## C8H21NO4S (space group P-1, No. 2)
DFT-HSE06 results
theoretical minimum direct energy gap: 7.79 eV
theoretical E_g (with SOC): 7.72 eV

## RbTiTe2 (space group C2/c, No. 15)
r2SCAN+rVV10 results
theoretical minimum direct energy gap: 1.01 eV
theoretical E_g (with SOC): 0.91 eV

## Rb2PuI4Br2 (space group C2/m)
r2SCAN+rVV10 results
theoretical minimum direct energy gap: 0.76 eV
theoretical E_g (with SOC): 0.83 eV

## Rb2AgF3 (space group C2/c, No. 15)
DFT-HSE06 results
theoretical minimum direct energy gap: 4.14 eV
theoretical E_g (with SOC): 4.10 eV